First-principles data

According to HSE06 ΔSCF on r²SCAN+rVV10 geometries, a surface Hf atom (bonded to 5 O and 2 F, and to O of the adsorbate; 1.4 Å below the adsorbate-free surface's top heavy atom) beside adsorbed atomic O on fluorinated monoclinic HfO2(001), with 7.6 bridging F per nm² (coverage 0.95 per nm²) (remark: its lab check passed, but had no case like this; one of several forms of this termination; the surface is metastable, as it has a lower form; less sure for a transition metal in a compound) has a Hf 4f7/2 chemical shift referenced to the substrate's own Hf 4f7/2 line of 0.48 eV.
According to rev-vdW-DF2, the O adatom on Ru(101̄5) with 1.2 1,3-cyclohexadiene molecules per nm² preadsorbed (1.69 nm² cell, chd: 1,3-cyclohexadiene) has a net Bader charge of the adsorbate of -0.84 e, a ΔWF on adsorption of 0.11 eV and a highest harmonic wavenumber of the adsorbate of 540 cm-1.
According to r²SCAN on r²SCAN+rVV10 geometries, a Cl atom (in ClH2Si; bonded to Si, and to Si of the surface) of reacted SiH2Cl2 (split into ClH2Si (on C and Si) and Cl (on Si)) on 4H-SiC (112̄0), clean (at a coverage of 0.93/nm²) (remark: other products may be lower) has a Q_Bader of Cl (ground state) of -0.76 e, a QTAIM charge of Cl in the presence of the core hole, including the hole's charge of -0.06 e and an adsorbate Bader electron gain in the core-hole state (overstates charge transfer) of 0.28.
According to HSE06 on r²SCAN geometries, an O atom (bonded to 3 In and 1 Zn; to 3 In without the defect; 2.98 Å from the defect) at an O vacancy holding one H (charge -1; as H on metal; the missing O was bonded to 2 In and 2 Zn; nearest metals In at 1.6 Å, In at 2.0 Å, Zn at 2.1 Å, Zn at 3.2 Å and Zn at 3.5 Å) in amorphous In-Ga-Zn oxide (In:Ga:Zn = 5:1:3) (remark: such values missed their lab check; a learned potential made the glass; metals trap two of the electrons, and in HSE06 such forms are almost never as stable as charge +1) has an oxygen-17 quadrupolar coupling C_Q of 3.56 MHz.
According to r2SCAN, Co substituting for Ru at the Σ9 (221)[1-10] symmetric tilt grain boundary in CsCl-type RuAl (most stable site, one solute atom per 0.80 nm²) has a solute-to-nearest-Al distance for the Co solute of 2.59 angstrom, a solute-to-nearest-Ru distance for the Co solute of 2.69 angstrom, a net atomic charge of the Co solute (Bader) of -0.30 e, a μ_Hirshfeld(Co solute) of 1.75 Bohr magnetons and a Voronoi atomic volume of segregated Co of 14.2 Å³.
According to r²SCAN+rVV10, a single Ag adatom on bare RuO2(110) (unreacted with the surface) (remark: this method missed its lab check; the slab's magnetism may be an artefact) has an adatom binding energy Eb, free-atom reference (positive = bound) of 1.71 eV.
According to harmonic transition-state theory on optB88-vdW//rev-vdW-DF2, the reaction WH2Cp2* + O* → WH2(cyclo[CCHCHCHCH])(Cp)* + OH* on W(110) (remark: the same calculation in rev-vdW-DF2 missed its lab check on barriers; an adsorbate's ring lies on the surface, and has nearly left its metal) has a log10 of the forward rate coefficient in s⁻¹ per surface site at 200 °C, for unit coverages of the reactants of -2.8, a log10 of the forward rate coefficient in s⁻¹ per surface site at 300 °C, for unit coverages of the reactants of 0.0, a log10 of the forward rate coefficient in s⁻¹ per surface site at 400 °C, for unit coverages of the reactants of 1.9 and a log10 of the reverse reaction rate per site in s⁻¹ at unit coverages and 300 °C of 4.0.
At the HSE06 level, Zn on La's site in hexagonal La2O3 (P-3m1) (charge +2, spin 3/2, about C3v symmetry, nucleus: O with 4 La at 2.29 to 2.47 Å, 4.93 Å from the atom with the most spin, mean of 3 alike) (remark: a lower, rearranged state exists; the ground state is unsure) shows a ¹⁷O HFC principal value Aii (lowest in magnitude) of 0.05 MHz, a principal component of A(¹⁷O) with the second-largest magnitude of 0.06 MHz, a ¹⁷O HFC principal value Aii (greatest in magnitude) of -3.24 MHz and a core-polarisation term of the isotropic ¹⁷O HFCC of 0.93 MHz.
At the PBEsol level, amorphous Ru45Al30N25 (melt-quenched) (remark: its elements have begun to separate, so it may depend on the cell's size; not fully relaxed; a learned potential made the glass) shows a d_min(N–N) of 2.58 angstrom, a minimum N–Al pair distance r_min of 1.80 angstrom, a minimum N–Ru pair distance r_min of 1.90 angstrom, a d_min(Al–Al) of 2.47 angstrom, a minimum Al–Ru pair distance r_min of 2.37 angstrom and a d_min(Ru–Ru) of 2.34 angstrom.
At the PBEsol level, the point defect Cuᵢ in rutile SnO₂ (+2 charge state with 1 unpaired e⁻) shows a smallest eigenvalue of the on-site force-constant matrix of Cu of 4.4 eV/Å², an intermediate principal on-site spring constant k_mid of copper of 10.4 eV/Å² and an on-site IFC of Cu (stiffest axis) of 33.1 eV/Å².
At the r2SCAN level, Sn on Ti's site in anatase TiO2 (I41/amd) (net spin 1 μB at charge +1 and 0 μB at charge 0) (remark: one charge would lose its carrier to a band; from an extrapolated curve; such barriers missed their lab check, and real ones can be far lower) shows an activation barrier for capture of an electron at charge +1, Marcus model of 0.82 eV.
At the r2SCAN level, interstitial H near the interface of HfO₂/SiO₂ on Si(001) (within amorphous SiO₂, 0.5 Å from interface 4 (Si (001), lower face, against SiO₂), bonding to 1 O for Q = +1 and to 1 Si for Q = -1) (remark: one site in one model; its rebonding leaves an atom further out short of a bond; its depth differs with its charge; the same calculation in HSE06 missed its lab check) shows an effective Hubbard correlation energy U of the defect at charge 0 of -1.11 eV.